Q: What does r²SCAN give for BaRh2In (space group R-3m)?
A: The energy above the ground-state hull is 6 meV atom⁻¹.